HISS predicts that an O vacancy with added N near the interface of amorphous HfO2 on amorphous SiO2 (0.3 Å into the amorphous HfO2 from interface 1) (remark: one site in one model; not checked against measurements) has a binding energy (positive if bound) relative to a free N atom (charge +1 before and after) of 4.06 eV, a binding energy (positive if bound) relative to a free N atom (charge 0 before and after) of 4.93 eV and a binding energy (positive if bound) relative to a free N atom (Fermi level at the CBM of amorphous HfO2) of 9.06 eV. HISS gives an O vacancy with added N near the interface of amorphous SiO2 on amorphous InGaZnO4 (model 2) (1.3 Å into the amorphous InGaZnO4 from interface 2) (remark: one site in one model; a lower structure may be missing; includes a wider rearrangement of the stack; an unsure charge correction; not checked against measurements) a binding energy (positive if bound) relative to a free N atom (Fermi level at the VBM of amorphous InGaZnO4) of 9.25 eV and a binding energy (positive if bound) relative to a free N atom (Fermi level at mid-gap of amorphous InGaZnO4) of 3.92 eV.